First-principles data

trigonal Hf1 S3 Te1 V1 in P3m1, -3% biaxial strain parallel to (0001) / r2SCAN+rVV10 / εzz (z normal to the (0001) plane): 1.551 %
rhombohedral C5 Mo1 Si4 in R3m, -0.5% biaxial strain parallel to (0001) / r2SCAN / εzz (z normal to the (0001) plane): 0.155 %
Au5Sn in R32, +3% biaxial strain in the (0001) plane / r2SCAN / εzz (z normal to the (0001) plane): -3.675 %
trigonal Al2 C2 Fe1 V3 in P3m1, -1% biaxial strain parallel to (0001) / r2SCAN / εzz (z normal to the (0001) plane): 0.650 %
Sb4S3 in R-3m, -1% biaxial strain in the (0001) plane / r2SCAN+rVV10 / εzz (z normal to the (0001) plane): 2.177 %
trigonal Hf3 S5 Te1 in P3m1, +3.6% biaxial strain parallel to (0001) / r2SCAN+D3(BJ) / εzz (z normal to the (0001) plane): -1.748 %
trigonal Ag2 In2 Mg1 Sr1 in P-3m1, +0.5% biaxial strain parallel to (0001) / r2SCAN / εzz (z normal to the (0001) plane): -0.261 %
Zr2NiSbP in P63/mmc, +2.4% biaxial strain in the (0001) plane / r2SCAN / εzz (z normal to the (0001) plane): -3.170 %
rhombohedral Sb3 Sc1 Se6 in R-3m, +0.5% biaxial strain parallel to (0001) / r2SCAN+rVV10 / εzz (z normal to the (0001) plane): -0.454 %
1T-HfTe2, -2.4% biaxial strain parallel to (0001) / r2SCAN+D3(BJ) / εzz (z normal to the (0001) plane): 1.134 %
rhombohedral Ca2 Mg1 O6 Rh1 in R-3, -1.2% biaxial strain parallel to (0001) / r2SCAN (remark: not the ground state) / εzz (z normal to the (0001) plane): 1.001 %
trigonal Se4 Ta1 Te2 Ti2 in P3m1, +2% biaxial strain parallel to (0001) / r2SCAN+D3(BJ) / εzz (z normal to the (0001) plane): -1.390 %